We ran GGA-PBEsol on 2H-SiC(10-10) surface (H-capped slab of thickness 10.7 Å) and found that its distance between the film's outermost nuclei other than H is 8.837 Å and its shortest distance between two atoms other than H is 1.873 Å. When BC8 C(001) surface (H-capped slab of thickness 4.5 Å) is calculated with r²SCAN, the distance between the film's outermost nuclei other than H is 2.972 Å and the shortest distance between two atoms other than H is 1.465 Å.